Task: estimate the rev-vdW-DF2 result for hexagonal NbMoTe$_4$ (No. 187) ((0001) in-plane biaxial strain of +3.6%, no out-of-plane cell relaxation) (remark: doubtful).
Answer: ΔE vs. the undeformed cell 27.86 meV per atom

Task: estimate the SevenNet-l3i5 (machine-learned potential) result for MgMnSe2 (P-4m2) (at 0.5 GPa).
Answer: mean atomic volume 26.2 Å3/atom